{"compound": "monoclinic sodium lithium neptunium oxide (NaLi3NpO5)", "space_group": "Cm", "method": "DFT-PBEsol", "compression modulus [GPa]": 64}
{"compound": "Sc2SbAsS6", "space_group": "Pm", "method": "r2SCAN+D3(BJ)", "compression modulus [GPa]": 37}
{"compound": "tetragonal Co-Pt-Pd compound Co2PtPd", "space_group": "P4/mmm", "method": "SevenNet-l3i5 (machine-learned potential)", "compression modulus [GPa]": 189}
{"compound": "monoclinic lithium barium calcium phosphide (Li2BaCaP2)", "space_group": "C2/m", "method": "DFT (r2SCAN)", "compression modulus [GPa]": 47}